Compound  Space group  Method  Result  measured
AgHgCl3  R3c  r2SCAN+rVV10  D_calc 5.74 g/cc; decomposition energy (negative if stable) 34 meV/atom; cohesion energy 2.31 eV per atom  -
ZrICl  P2_1/m  r2SCAN+rVV10  D_calc 5.18 g/cc; cohesion energy 4.38 eV per atom  -
HfBe  Cmcm  PBE  D_calc 9.97 g/cc; decomposition energy (negative if stable) 58 meV/atom; cohesion energy 5.15 eV per atom; DOS at the Fermi level 1.24 per eV per atom  -
LiCo3CrS5  R-3m  r2SCAN  D_calc 3.84 g/cc; decomposition energy (negative if stable) 42 meV/atom; cohesion energy 4.18 eV per atom  -
Sc2Hf5O13  P1  r2SCAN  D_calc 8.76 g/cc; decomposition energy (negative if stable) 45 meV/atom; cohesion energy 7.61 eV per atom  -
ScNiIrSi3  I4/mmm  r2SCAN  D_calc 7.02 g/cc; decomposition energy (negative if stable) 36 meV/atom; cohesion energy 5.75 eV per atom; DOS at the Fermi level 0.34 per eV per atom  -
potassium hexafluorobismuthate  P4_2/mcm  PBE  D_calc 3.91 g/cc; decomposition energy (negative if stable) -187 meV/atom; cohesion energy 3.50 eV per atom  -
CoRuP  F-43m  r2SCAN  D_calc 8.35 g/cc; decomposition energy (negative if stable) 90 meV/atom; cohesion energy 5.20 eV per atom; DOS at the Fermi level 1.07 per eV per atom  -
Bi2Al5Se8Br5  P3m1  r2SCAN+D4  D_calc 4.62 g/cc; decomposition energy (negative if stable) 32 meV/atom  -
double perovskite strontium aluminum tantalate  Fm-3m  r2SCAN  D_calc 6.74 g/cc; decomposition energy (negative if stable) -55 meV/atom; cohesion energy 6.59 eV per atom  -
YPtGe  Imm2  r2SCAN  D_calc 10.12 g/cc; decomposition energy (negative if stable) 24 meV/atom; cohesion energy 5.77 eV per atom; DOS at the Fermi level 0.61 per eV per atom  -
LuHfAs2  P-4m2  r2SCAN  D_calc 7.27 g/cc; decomposition energy (negative if stable) 621 meV/atom; cohesion energy 4.91 eV per atom; DOS at the Fermi level 0.58 per eV per atom  -
Y3Ge5  Fdd2  r2SCAN  D_calc 6.08 g/cc; decomposition energy (negative if stable) -15 meV/atom; cohesion energy 4.74 eV per atom; DOS at the Fermi level 0.35 per eV per atom  -
Ni6GaSe2  I4mm  r2SCAN  D_calc 8.18 g/cc; decomposition energy (negative if stable) 51 meV/atom; cohesion energy 4.25 eV per atom; DOS at the Fermi level 0.53 per eV per atom  -
Cu6Fe2SnS8  P-4m2  PBE  D_calc 4.67 g/cc; decomposition energy (negative if stable) -6 meV/atom; cohesion energy 3.80 eV per atom  density 4.66 g/cm³ (mawsonite)
double perovskite tricalcium tungstate  -  PBE  D_calc 5.05 g/cc; decomposition energy (negative if stable) 24 meV/atom; cohesion energy 6.10 eV per atom  -
LuFeCo  Imma  r2SCAN  D_calc 10.52 g/cc; decomposition energy (negative if stable) -24 meV/atom; cohesion energy 4.76 eV per atom; DOS at the Fermi level 0.49 per eV per atom  -
CoWCl5  R3m  r2SCAN+U+rVV10  D_calc 3.52 g/cc  -
Ti2AgZn  P4/mmm  optB86b-vdW  D_calc 7.05 g/cc; decomposition energy (negative if stable) 83 meV/atom; DOS at the Fermi level 1.13 per eV per atom  -
MnVO4  Cc  r2SCAN+U  D_calc 4.47 g/cc; decomposition energy (negative if stable) 40 meV/atom  -
LuHfCu3Al  P6_3mc  r2SCAN  D_calc 9.97 g/cc; decomposition energy (negative if stable) 75 meV/atom; cohesion energy 4.61 eV per atom; DOS at the Fermi level 0.72 per eV per atom  -
Th2N2S  P-3m1  r2SCAN  D_calc 8.95 g/cc; decomposition energy (negative if stable) -289 meV/atom; cohesion energy 7.14 eV per atom  density 9.04 g/cm³ (Ce2O2S type, X-ray density, X-ray diffraction)
ThPtGe  I4_1md  r2SCAN  D_calc 12.51 g/cc; decomposition energy (negative if stable) 27 meV/atom; cohesion energy 6.34 eV per atom; DOS at the Fermi level 0.67 per eV per atom  -
Ag2CO3  P21/m  r2SCAN  D_calc 6.10 g/cc; decomposition energy (negative if stable) -83 meV/atom; cohesion energy 4.50 eV per atom  density 6.077 g/cm³ (monoclinic, 293 K)